Computed values

We ran r2SCAN+rVV10 on the etch step (*O)Si(OH)3 + H2O(g) + H2O(g) → *OH + H2O(g) + Si(OH)4(g) (H2O breaking the last Si-O back bond, with a second H2O as the proton's relay; once the site has reacted with 2 H2O) on hydroxylated low-cristobalite SiO2(101) with 4.9 non-geminal silanols per nm² (lateral cell area of 1.63 nm²) (remark: the saddle covers only a later part of the step) and found that its lower bound on the imaginary frequency of the transition state is 618 1/cm.
When the reaction SiH3Cl(g) → SiH2Cl* + H* (dissociative adsorption; SiH2Cl goes to the Si rest atom and H to the Si adatom) at an adatom and the nearest rest atom (bare Si and bare Si) on clean Si(111)-2×2 with adatoms (1.54 nm² cell) is calculated with r2SCAN+rVV10 (remark: so low a frequency is only rough), the lower bound on the imaginary frequency of the transition state is 83 1/cm.